hybrid DFT (HSE06) gives Li₃NbO₄ (lithium orthoniobate) in I-43m a computed bandgap of 5.5 eV. hybrid DFT (HSE06) gives Al₃SiS₆ in P-6 a computed bandgap of 2.9 eV. DFT (r2SCAN) gives Sc₂MgIr₂Sb₂ in R-3m a computed bandgap of 0.0 eV. r2SCAN+rVV10 predicts that Hf₃Ti₂BeSb₃ in P6₃/mcm (no spin) has a computed bandgap of 0.0 eV.